Calculated properties

## LiZnPO4·H2O (#29)
r²SCAN results
distance to the next valence band: 0.00 eV

## K2 Li2 S4 Zr1 (#12)
r²SCAN results
distance to the next valence band: 0.06 eV

## 2H-LiTaSe2 (#194)
r²SCAN results
distance to the next valence band: 0.57 eV

## Ca1 Cs2 O6 P2 (#166)
r²SCAN results
distance to the next valence band: 0.62 eV

## GaPSe4 (C2/c)
r²SCAN+rVV10 results
distance to the next valence band: 0.00 eV

## Li2AcReN4 (Pmn21)
r²SCAN results
distance to the next valence band: 0.00 eV

## Na2Ta4O11 (R-3c)
r²SCAN results
distance to the next valence band: 0.00 eV

## Cs2TlHCl6 (I4mm)
r²SCAN+rVV10 results
distance to the next valence band: 0.13 eV